Calculations on Co<sub>2</sub>HfSi<sub>2</sub> (I4/mmm) ([100], [001] shear strain component = +3.6%) with HISS yield a mean density of states in a window of roughly ±0.2 eV centred on E<sub>F</sub> of 0.258 states/eV per atom, an energy difference ΔE with respect to the unstrained lattice of 7.706 meV/atom and a τ<sub>shear</sub> of 5.363 GPa.
Calculations on Rb<sub>2</sub>BiSbO<sub>4</sub> (C2) with HSE yield a calculated E<sub>g</sub> of 3.01 eV.
Calculations on Hg6S5Te (P3m1) with Stillinger-Weber (force field) yield a lowest optical phonon frequency at Γ (imaginary shown as negative) of 23.63 cm-1.
With GGA-PBEsol, we obtain for CaScGa (P6<sub>3</sub>/mmc) an E<sub>f</sub> of -0.37 eV atom⁻¹.
With HSE, we obtain for Cu<sub>6</sub>SnWSe<sub>4</sub>S<sub>4</sub> (Imm2) a calculated minimum direct energy gap of 1.396 eV.
With MACE-MPA-0 (machine-learned potential), we obtain for AgAlSeS (Cc) an E<sub>f</sub> of -0.69 eV atom⁻¹.
Calculations on Sc3Ir2Ga (P4/mmm) with PET-OMAD-S (machine-learned potential) yield a cell volume per atom of 16.9 Å³/atom.
Calculations on InScGaAl<sub>2</sub>N<sub>5</sub> (Cm) with LDA yield a calculated E<sub>g</sub> of 2.09 eV.